Calculated properties

formula & symmetry & theory & remark & result \\
\hline
HgIn$_4$Se$_3$ & Pmn2$_1$, no. 31 & r2SCAN+rVV10 & with most of the surface rearranged & elongation of the Wulff shape 1; Wulff shape flatness 1.03; mean surface energy of the equilibrium morphology 0.36 J/m^2; 5 nm particle formation energy -0.282 eV atom⁻¹; Wulff crystal sphericity 0.96 \\
Ta$_3$CdP$_2$S$_2$ & P$\bar{3}$m1, no. 164 & r2SCAN & - & elongation of the Wulff shape 1; Wulff shape flatness 26.21; Wulff area fraction of the main facet family 93 %; Wulff crystal sphericity 0.25 \\